Calculated properties

- PtSSe (space group P3m1): rev-vdW-DF2 (remark: doubtful) DOS within ~0.4 eV of E_F 0.199 states/eV per atom